Calculated properties

[r²SCAN] Sm3Li4Ge4 [Immm]: root-mean-square displacement of Li along one axis at 0 K = 0.083 angstrom, root-mean-square displacement of Sm along one axis at 0 K = 0.035 angstrom, root-mean-square displacement of Ge along one axis at 0 K = 0.043 angstrom
[r2SCAN+rVV10] ZrBa2Te2S2 [I4/mmm]: root-mean-square displacement of Ba along one axis at 0 K = 0.042 angstrom, root-mean-square displacement of Zr along one axis at 0 K = 0.039 angstrom, root-mean-square displacement of Te along one axis at 0 K = 0.042 angstrom, root-mean-square displacement of S along one axis at 0 K = 0.057 angstrom